Calculated properties

Within DFT (r2SCAN), the (Ti$_{\mathrm{Hf}}$–N$_{\mathrm{i}}$) defect complex in monoclinic hafnia (charge +2, C1 symmetry, local vibrational mode: the highest of 2) (remark: its lab check passed, but had no case like this) is found to have an isotopic shift in harmonic frequency on replacing the defect's ¹⁴N with ¹⁵N of -22.7 cm-1. Within rev-vdW-DF2, CHCCHCH(O)CC(ads) on Rh(100) is found to have a smallest bond length between C of the adsorbate and Rh of the surface of 2.00 Å, a smallest bond length between O of the adsorbate and Rh of the surface of 2.09 Å, a longest intra-adsorbate C-C bond length of 1.52 Å and an intramolecular C–O bond length of the adsorbed species of 1.46 Å. a Si vacancy decorated with 4 H atoms near the interface of Si$_{3}$N$_{4}$ on Si(001) (in the silicon, 3.8 Å away from interface 1) was studied in hybrid DFT (HSE06) (remark: one site in one model; the defect moves or rebonds away from this site; includes a wider rearrangement of the stack; the carrier is trapped on other atoms nearby; not checked against measurements), where its ΔE$_{rxn}$ for passivation (ref. molecular H$_{2}$, E$_{F}$ at Si midgap, neg. = exothermic) equals -2.81 eV. Within r²SCAN+rVV10 on r²SCAN geometries, cleavage fracture on (0001) planes in zinc oxide (ZnO) (P6$_{3}$mc) (wz, cut across a 1.98 Å interplanar spacing, Zn/O terminations on opposite sides) (remark: not checked against measurements; may depend on the slab's thickness) is found to have an ideal work of separation to form two surfaces relaxed with (1×1) periodicity of 4.27 J m⁻² and an unrelaxed cleavage energy (total for both faces) of 4.81 J m⁻². An O atom (neighbours Ga at 1.79 Å (which has 4 O), Ga at 1.93 Å (5 O), Zn at 2.00 Å (4 O)) in amorphous gallium zinc oxide with an atomic Ga:Zn ratio of 5:1 (sample 8, generated by quenching, no defect introduced, smeared by 1 eV, energy axis anchored to the peak position measured for ZnO) was studied in r²SCAN with a full core hole (remark: such values missed their lab check; a learned potential made the glass), where its oxygen K-edge XAS onset (0.25 Mb cross-section threshold) equals 532.27 eV, its O K-edge XAS centroid (528–548 eV) equals 538.52 eV, its O K-edge NEXAFS peak position (1st of 4) equals 534.5 eV, its O K-edge NEXAFS peak energy (2nd peak out of 4) equals 536.7 eV, its O K-edge XANES peak position (peak 3 of 4) equals 539.2 eV and its E$_{peak}$ (O K-edge XAS, peak 4 of 4) equals 541.3 eV. Within DD-r²SCAN, the (Al$_{\mathrm{In}}$–Mo$_{\mathrm{In}}$) defect complex in bixbyite indium(III) oxide (ground-state configuration in each charge state) (remark: its two charges lie on unlike sites or axes; not checked against measurements) is found to have an ε(2+/3+) − E$_{v}$ of 1.91 eV, a pressure coefficient of the energy separation from the VBM up to the (+3/+2) level of -14 meV/GPa and a rate of change with pressure of E$_{C}$ − E$_{T}$ for the (+3/+2) level of 49 meV/GPa. A neutral Sn atom on Si's site in clean Si(001)-(2×1) capped with a single atomic layer of As (periodic surface cell, 2.36 nm²) was studied in r²SCAN+rVV10 (remark: this method missed its lab check; includes a rearrangement of the surface), where its E$_{seg}$(9→3), site below a dimer row, negative = favourable equals 0.30 eV. wurtzite GaN with Sr on 25% of the cation sites and Hf on 25% of the cation sites (stress-free, one quasi-random Ga24Sr12Hf12N48 cell, uniform polarization reversal through the layered hexagonal structure) was studied in DFT (r2SCAN) (remark: the same calculation in r2SCAN+rVV10 missed its lab check; real films switch at far lower fields), where its intrinsic switching field from the maximum slope of the energy path, forward equals 30.7 MV/cm and its intrinsic coercive field from the maximum slope of the switching path, backward equals 23.2 MV/cm. Within CCSD(T)//ωB97X-D3(BJ), the gas-phase ion-pair formation e⁻ + SnEtCl3 → SnCl3⁻ + C2H5⁺ + e⁻ (remark: not checked against measurements) is found to have a reaction threshold energy from thermochemistry at 0 K of 6.82 eV. wurtzite GaN alloyed with Ca and Hf at 8.33% and 8.33% of the cation sites, respectively ((0001) film, +2% biaxial strain, Ga$_{40}$Ca$_{4}$Hf$_{4}$N$_{48}$ SQS cell, homogeneous polarization switching via the h-BN-like structure) was studied in DFT (LDA) (remark: the same calculation in r2SCAN+rVV10 missed its lab check; real films switch at far lower fields), where its intrinsic switching field from the maximum slope of the energy path, forward equals 27.9 MV/cm and its intrinsic coercive field from the maximum slope of the switching path, backward equals 27.0 MV/cm. Within r²SCAN+rVV10, layered hexagonal AlN (layers constrained to be planar) co-doped with 2.08% Ca on the cation sublattice and 2.08% O on the anion sublattice (stress-free, Al$_{47}$CaN$_{47}$O SQS supercell, one configuration) is found to have an effective coordination number around O of 3.2 and a mean bond length at O sites of 1.901 Å. gaseous AlH(NEt2) (name: (diethylamido)hydridoaluminium) was studied in G0W0@ωB97X-D3(BJ)//ωB97X-D3(BJ) (remark: not checked against measurements), where its BE of occupied level 7 (levels counted from the highest, degeneracies grouped) equals 12.8 eV, its BE of occupied level 8 (levels counted from the highest, degeneracies grouped) equals 13.1 eV, its BE of occupied level 9 (levels counted from the highest, degeneracies grouped) equals 13.6 eV, its BE of occupied level 10 (levels counted from the highest, degeneracies grouped) equals 13.9 eV, its BE of occupied level 11 (levels counted from the highest, degeneracies grouped) equals 14.5 eV and its BE of occupied level 12 (levels counted from the highest, degeneracies grouped) equals 15.6 eV.